Compound & System & Theory & Remark & Result \\
\hline
bare anatase TiO2(101) & N atom (bonded to 2 H and C, and to Ti of the surface) of intact adsorbed aniline, coverage 0.86 per nm² & r2SCAN ΔSCF on r2SCAN+rVV10 geometries & - & N 1s binding energy (referenced to the vacuum level of the adsorbate-free surface, calibrated to one measured line) 405.68 eV \\
elementary step RuCl₂(CO)₃* + Zn* → RuCl(CO)₃* + ZnCl* on Ru(0001) & - & harmonic transition-state theory on optB88-vdW//rev-vdW-DF2 & the same calculation in rev-vdW-DF2 missed its lab check on barriers; a ligand is bound by another atom than usual; only an estimate, as no saddle converged & lg(k_rev/s⁻¹) at 300 °C, site-normalised, unit coverages 7.4 \\